First-principles data

a-In-Zn-O (cation ratio In:Zn = 1:2), In atom (bonded to 5 O; to 6 O without the defect; 2.51 Å from the defect) at an O vacancy holding one H (charge +1; as H on metal; the missing O was bonded to 3 In and 2 Zn; nearest metals Zn at 1.9 Å, In at 2.1 Å, In at 2.5 Å, In at 2.7 Å and Zn at 2.7 Å) by DFT-r2SCAN (remark: not checked against measurements; a learned potential made the glass; without the cell's charged background, about 0.2 eV higher per unit of positive charge; with the core hole its sign may differ) → initial-state In 1s binding-energy shift (relative to its element's mean in the defect-free film) 0.41 eV, initial-state In 1s binding-energy shift (relative to the same atom without the defect) 0.50 eV
a-In-Ga-O (cation ratio In:Ga = 2:1), In atom (bonded to 6 O; to 5 O without the defect; 2.56 Å from the defect) at interstitial H (charge -1; as a hydroxyl; nearest metals In at 2.5 Å, In at 2.6 Å, In at 2.7 Å, Ga at 2.8 Å and Ga at 3.1 Å) by DFT-r2SCAN (remark: not checked against measurements; a learned potential made the glass; metals trap two of the electrons, and in HSE06 such forms are almost never as stable as charge +1; includes a lasting rearrangement of the glass; without the cell's charged background, about 0.2 eV higher per unit of positive charge; with the core hole its sign may differ) → initial-state In 1s binding-energy shift (relative to its element's mean in the defect-free film) 0.48 eV, initial-state In 1s binding-energy shift (relative to the same atom without the defect) -0.02 eV
a-In-Zn-O (cation ratio In:Zn = 5:1), In atom (bonded to 5 O; 3.85 Å from the defect) at an O vacancy (charge +2; the missing O was bonded to 1 In and 2 Zn; nearest metals In at 2.2 Å, Zn at 2.3 Å, Zn at 2.5 Å, In at 3.2 Å and In at 3.7 Å) by DFT-r2SCAN (remark: not checked against measurements; a learned potential made the glass; without the cell's charged background, about 0.2 eV higher per unit of positive charge; with the core hole its sign may differ) → initial-state In 1s binding-energy shift (relative to its element's mean in the defect-free film) 0.18 eV, initial-state In 1s binding-energy shift (relative to the same atom without the defect) 0.16 eV
a-In-Zn-O (cation ratio In:Zn = 1:3), In atom (bonded to 6 O; 3.59 Å from the defect) at interstitial H (charge -1; as H on metal; nearest metals Zn at 1.6 Å, In at 1.9 Å, Zn at 2.4 Å, Zn at 3.1 Å and Zn at 3.4 Å) by DFT-r2SCAN (remark: not checked against measurements; a learned potential made the glass; usually not the lowest form at this charge; without the cell's charged background, about 0.2 eV higher per unit of positive charge; with the core hole its sign may differ) → initial-state In 1s binding-energy shift (relative to its element's mean in the defect-free film) 0.38 eV, initial-state In 1s binding-energy shift (relative to the same atom without the defect) 0.07 eV
a-In-Ga-O (cation ratio In:Ga = 3:1), In atom (bonded to 5 O; 3.95 Å from the defect) at an O vacancy (charge +2; the missing O was bonded to 3 In; nearest metals In at 2.2 Å, In at 2.3 Å, In at 2.4 Å, Ga at 3.6 Å and Ga at 3.8 Å) by DFT-r2SCAN (remark: not checked against measurements; a learned potential made the glass; includes a lasting rearrangement of the glass; without the cell's charged background, about 0.2 eV higher per unit of positive charge; with the core hole its sign may differ) → initial-state In 1s binding-energy shift (relative to its element's mean in the defect-free film) -0.03 eV, initial-state In 1s binding-energy shift (relative to the same atom without the defect) 0.34 eV
amorphous oxide with a metal composition of In:Ga:Zn = 2:1:3, In atom (bonded to 6 O; 2.63 Å from the defect) at interstitial H (charge -1; as a hydroxyl; nearest metals Zn at 2.2 Å, In at 2.4 Å, In at 2.6 Å, Zn at 2.7 Å and Zn at 2.8 Å) by DFT-r2SCAN (remark: not checked against measurements; a learned potential made the glass; it may ionize in a larger cell; metals trap two of the electrons, and in HSE06 such forms are almost never as stable as charge +1; without the cell's charged background, about 0.2 eV higher per unit of positive charge; with the core hole its sign may differ) → initial-state In 1s binding-energy shift (relative to its element's mean in the defect-free film) -0.29 eV, initial-state In 1s binding-energy shift (relative to the same atom without the defect) -0.01 eV
amorphous oxide with a metal composition of In:Ga:Zn = 5:1:6, In atom (bonded to 5 O; 2.41 Å from the defect) at interstitial H (charge +1; as a hydroxyl; nearest metals In at 2.4 Å, Zn at 2.5 Å, In at 2.6 Å, In at 2.7 Å and In at 3.0 Å) by DFT-r2SCAN (remark: not checked against measurements; a learned potential made the glass; without the cell's charged background, about 0.2 eV higher per unit of positive charge; with the core hole its sign may differ) → initial-state In 1s binding-energy shift (relative to its element's mean in the defect-free film) 0.41 eV, initial-state In 1s binding-energy shift (relative to the same atom without the defect) 0.33 eV
amorphous oxide with a metal composition of In:Ga:Zn = 2:3:1, In atom (bonded to 6 O and 1 H; to 6 O without the defect; 2.32 Å from the defect) at interstitial H (charge -1; as H on metal; nearest metals Zn at 1.7 Å, Ga at 2.0 Å, In at 2.2 Å, In at 2.3 Å and Zn at 2.9 Å) by DFT-r2SCAN (remark: not checked against measurements; a learned potential made the glass; usually not the lowest form at this charge; without the cell's charged background, about 0.2 eV higher per unit of positive charge; with the core hole its sign may differ) → initial-state In 1s binding-energy shift (relative to its element's mean in the defect-free film) -0.40 eV, initial-state In 1s binding-energy shift (relative to the same atom without the defect) 0.13 eV
a-In-Ga-O (cation ratio In:Ga = 1:5), In atom (neighbours O at 2.06, 2.08, 2.15, 2.18 and 2.23 Å; nearest metal Ga at 3.06 Å; 2.29 Å from the defect) at an O vacancy (charge +2; the missing O was bonded to 1 In and 2 Ga; nearest metals Ga at 2.1 Å, In at 2.3 Å, Ga at 3.1 Å, Ga at 3.5 Å and In at 3.6 Å) by DFT-r2SCAN (remark: not checked against measurements; a learned potential made the glass; without the cell's charged background, about 0.2 eV higher per unit of positive charge; with the core hole its sign may differ) → initial-state In 1s binding-energy shift (relative to its element's mean in the defect-free film) 0.65 eV, initial-state In 1s binding-energy shift (relative to the same atom without the defect) 0.74 eV
amorphous oxide with a metal composition of In:Ga:Zn = 3:2:1, In atom (bonded to 6 O; 3.67 Å from the defect) at an O vacancy with one H 2.3 Å away (charge -1; as H on metal; the missing O was bonded to 2 In and 2 Ga; the metals nearest to the vacant site are In at 1.8 Å, Ga at 2.2 Å, In at 2.4 Å, Ga at 2.4 Å and In at 2.8 Å) by DFT-r2SCAN (remark: not checked against measurements; a learned potential made the glass; metals trap two of the electrons, and in HSE06 such forms are almost never as stable as charge +1; without the cell's charged background, about 0.2 eV higher per unit of positive charge; with the core hole its sign may differ) → initial-state In 1s binding-energy shift (relative to its element's mean in the defect-free film) -0.18 eV, initial-state In 1s binding-energy shift (relative to the same atom without the defect) -0.17 eV
amorphous oxide with a metal composition of In:Ga:Zn = 3:1:1, In atom (bonded to 5 O; 3.52 Å from the defect) at an O vacancy (charge 0; the missing O was bonded to 2 In and 1 Ga; nearest metals In at 1.6 Å, Ga at 1.7 Å, In at 2.2 Å, In at 3.1 Å and Zn at 3.5 Å) by DFT-r2SCAN (remark: not checked against measurements; a learned potential made the glass; with the core hole its sign may differ) → initial-state In 1s binding-energy shift (relative to its element's mean in the defect-free film) 0.02 eV, initial-state In 1s binding-energy shift (relative to the same atom without the defect) 0.15 eV
amorphous In-Zn oxide (In:Zn = 2:1), In atom (bonded to 4 O; to 5 O without the defect; 2.34 Å from the defect) at an O vacancy (charge +2; the missing O was bonded to 3 In; nearest metals In at 2.3 Å, In at 2.3 Å, In at 2.4 Å, Zn at 3.1 Å and In at 3.6 Å) by DFT-r2SCAN (remark: not checked against measurements; a learned potential made the glass; without the cell's charged background, about 0.2 eV higher per unit of positive charge; with the core hole its sign may differ) → initial-state In 1s binding-energy shift (relative to its element's mean in the defect-free film) 0.35 eV, initial-state In 1s binding-energy shift (relative to the same atom without the defect) 0.64 eV
amorphous InGaZnO4 of low density (5.24 g/cm³), In atom (bonded to 4 O and 1 H; to 5 O without the defect; 1.90 Å from the defect) at an O vacancy with one H 2.3 Å away (charge +1; as H on metal; the missing O was bonded to 1 In, 1 Ga and 1 Zn; the metals nearest to the vacant site are In at 2.1 Å, Zn at 2.4 Å, Ga at 3.3 Å, In at 3.5 Å and Zn at 3.7 Å) by DFT-r2SCAN (remark: not checked against measurements; a learned potential made the glass; includes a lasting rearrangement of the glass; without the cell's charged background, about 0.2 eV higher per unit of positive charge; with the core hole its sign may differ) → initial-state In 1s binding-energy shift (relative to its element's mean in the defect-free film) 0.59 eV, initial-state In 1s binding-energy shift (relative to the same atom without the defect) 0.39 eV
amorphous oxide with a metal composition of In:Ga:Zn = 10:1:1, In atom (bonded to 5 O; 3.51 Å from the defect) at an O vacancy holding one H (charge -1; as H on metal; the missing O was bonded to 4 In; nearest metals In at 1.7 Å, In at 1.9 Å, In at 2.6 Å, In at 2.6 Å and In at 4.0 Å) by DFT-r2SCAN (remark: not checked against measurements; a learned potential made the glass; it may ionize in a larger cell; metals trap two of the electrons, and in HSE06 such forms are almost never as stable as charge +1; without the cell's charged background, about 0.2 eV higher per unit of positive charge; with the core hole its sign may differ) → initial-state In 1s binding-energy shift (relative to its element's mean in the defect-free film) -0.23 eV, initial-state In 1s binding-energy shift (relative to the same atom without the defect) -0.05 eV
a-In-Ga-O (cation ratio In:Ga = 1:1), In atom (with a share of the trapped electrons; neighbours O at 2.10, 2.18, 2.29, 2.35 and 2.39 Å; nearest metal In at 2.79 Å; 2.73 Å from the defect) at interstitial H (charge -1; as a hydroxyl; nearest metals Ga at 2.3 Å, Ga at 2.6 Å, In at 2.6 Å, Ga at 2.7 Å and In at 2.7 Å) by DFT-r2SCAN (remark: not checked against measurements; a learned potential made the glass; metals trap two of the electrons, and in HSE06 such forms are almost never as stable as charge +1; includes a lasting rearrangement of the glass; without the cell's charged background, about 0.2 eV higher per unit of positive charge; with the core hole its sign may differ) → initial-state In 1s binding-energy shift (relative to its element's mean in the defect-free film) 0.26 eV, initial-state In 1s binding-energy shift (relative to the same atom without the defect) 0.33 eV
amorphous oxide with a metal composition of In:Ga:Zn = 2:1:1, In atom (bonded to 6 O; to 7 O without the defect; 2.42 Å from the defect) at interstitial H (charge -1; as a hydroxyl; nearest metals Ga at 2.2 Å, Zn at 2.3 Å, In at 2.4 Å, In at 3.0 Å and In at 3.0 Å) by DFT-r2SCAN (remark: not checked against measurements; a learned potential made the glass; it may ionize in a larger cell; metals trap two of the electrons, and in HSE06 such forms are almost never as stable as charge +1; without the cell's charged background, about 0.2 eV higher per unit of positive charge; with the core hole its sign may differ) → initial-state In 1s binding-energy shift (relative to its element's mean in the defect-free film) -0.29 eV, initial-state In 1s binding-energy shift (relative to the same atom without the defect) 0.08 eV